formula; symmetry; method; L* (CIELAB colour); a* value; b* value; chroma C*
Sr-Au-Zn compound SrAu₄Zn₆; P-6m2; r²SCAN; 92; -1; 2; 2
Ti-Cu-Zn compound TiCu₆Zn₅; Cmmm; r²SCAN; 86; -2; 2; 3
Ti-Mn-Ga compound Ti₃Mn₂Ga₃; P-62m; r²SCAN; 78; 2; 3; 4
La-Pt-In compound LaPt₄In; F-43m; r²SCAN; 81; -4; 2; 5